Formula	Symmetry	System	Functional	Remark	Result
Mg6Zn2Te7Se	No. 44	biaxially strained by -2.25% in the (001) plane	PBEsol	-	orientationally averaged effective hole mass (harmonic average) 0.417 m_e; strain energy 4.510 meV/atom; direction-averaged in-plane stress σip (positive for tension) -1.555 GPa
Ba4InNbO8	No. 12	pressure: 12 GPa	PBE	doubtful	orientationally averaged effective hole mass (harmonic average) 1.512 m_e
Ca2TiSnO6	No. 99	in the Pb2TiSnO6 lattice	PBEsol	doubtful	orientationally averaged effective hole mass (harmonic average) 1.599 m_e
ordered Hf0.25Zr0.75O2	No. 38	biaxially strained by -0.5% in the (010) plane	r2SCAN	doubtful	orientationally averaged effective hole mass (harmonic average) 1.547 m_e
ScAl4GaN6	No. 156	-	LDA	-	orientationally averaged effective hole mass (harmonic average) 0.876 m_e; Voigt–Reuss–Hill shear modulus 89.84 GPa; VRH-averaged elastic modulus E 233.8 GPa; elastic constant C11 347.7 GPa; elastic constant C12 131.4 GPa
GaSBr	No. 59	-	r2SCAN	doubtful	orientationally averaged effective hole mass (harmonic average) 0.671 m_e
TlVC2	No. 160	-	revPBE	doubtful: the gap is so narrow that the bands may be inverted	orientationally averaged effective hole mass (harmonic average) 0.547 m_e
La2MoO6	I-42m	-	PBEsol+U	doubtful	orientationally averaged effective hole mass (harmonic average) 2.268 m_e